DFT results

According to r2SCAN with HSE06 band edges, In2TeO6 [P321] has a p-type Fermi-level pinning energy relative to the valence band maximum of 1.51 eV and an n-type pinning energy below the conduction band minimum of -1.38 eV.